Formula	Space group	Functional	Formation energy [eV/atom]
FeCo$_7$	P$\bar{6}$m2	GGA-PBEsol	0.02